Bi2Se3(0001) [R-3m] on top of K2SO4(100) [Pnma] by r2SCAN+rVV10 with HSE06 band edges -> VBM of the film relative to the substrate 0.544 eV, CBM of the film relative to the substrate -6.82 eV
TiNiSn(100) [F-43m] on top of BaWO4(001) [I41/a] by r2SCAN+rVV10 with HSE06 band edges -> VBM of the film relative to the substrate 4.38 eV, CBM of the film relative to the substrate -1.24 eV
CaCd2Sb2(10-11) [P-3m1] on top of InSb(110) [F-43m], lattice match 3 by r2SCAN+rVV10 with HSE06 band edges -> VBM of the film relative to the substrate 0.166 eV, CBM of the film relative to the substrate 0.657 eV
V2MoO8(010) [Cmm2] on top of Ta3N5(001) [Cmcm] by r2SCAN+rVV10 with HSE06 band edges -> VBM of the film relative to the substrate -1.44 eV, CBM of the film relative to the substrate -1.72 eV
Cmcm La3TaO7(110) on P-3m1 AgScSe2(0001) by r2SCAN+rVV10 with HSE06 band edges -> VBM of the film relative to the substrate -1.69 eV, CBM of the film relative to the substrate 1.88 eV
CaTe(100) [Fm-3m] on top of CuAlS2(110) [I-42d] by r2SCAN+rVV10 with HSE06 band edges -> VBM of the film relative to the substrate 0.663 eV, CBM of the film relative to the substrate -0.448 eV
Ca2Sn(100) [Pnma] on top of Al2O3(01-12) [R-3c] by r2SCAN+rVV10 with HSE06 band edges -> VBM of the film relative to the substrate 5.14 eV, CBM of the film relative to the substrate -2.68 eV
SnSe2(0001) [P-3m1] on top of Cu2HgSiSe4(010) [Pmn21] by r2SCAN+rVV10 with HSE06 band edges -> VBM of the film relative to the substrate -0.500 eV, CBM of the film relative to the substrate -0.271 eV
InGaO3(0001) [P63/mmc] on top of MoS2(0001) [P63/mmc] by r2SCAN+rVV10 with HSE06 band edges -> VBM of the film relative to the substrate -3.79 eV, CBM of the film relative to the substrate -1.94 eV
F-43m AlSb(110) on P3221 SiO2(01-11) by r2SCAN+rVV10 with HSE06 band edges -> VBM of the film relative to the substrate 3.94 eV, CBM of the film relative to the substrate -2.37 eV
LiNbO2(0001) [P63/mmc] on top of Ca2Si(001) [Pnma], lattice match 2 by r2SCAN+rVV10 with HSE06 band edges -> VBM of the film relative to the substrate -0.927 eV, CBM of the film relative to the substrate 0.755 eV
InGaO3(11-20) [P63/mmc] on top of SrTiO3(110) [Pm-3m] by r2SCAN+rVV10 with HSE06 band edges -> VBM of the film relative to the substrate -0.694 eV, CBM of the film relative to the substrate -0.732 eV